Simulation summary

Calculations on monoclinic YScInN3 in C2/m (C2/m order with 57% unlike pairs) with WC (remark: doubtful: it includes the strain energy of another functional's geometry) yield a configurational energy relative to the ordered C2/m structure containing 71% unlike pairs of -12.12 meV atom⁻¹.